Computed values

As measured, bulk O2Te (amorphous) has an optical gap of 3.79 eV (bulk glass). Calculations on O<sub>2</sub>Te (100) [Ima2, #46] (10.4 Å film) with r2SCAN (remark: doubtful: the cells may differ in a second way, such as a distortion that only some of them made, so their differences needn't come from the stated change) yield a theoretical VBM–CBM gap of 2.91 eV.

Calculations on a Sn-on-B substitution in BKO<sub>2</sub> [R-3c, #167] (1 in 12) with HSE06 yield a length of lattice vector c of 7.507 angstrom, an average of the 3 shortest interatomic distances from the doping site of 1.966 angstrom and a ΔV<sub>atom</sub>/V<sub>atom</sub> of 4.626 %.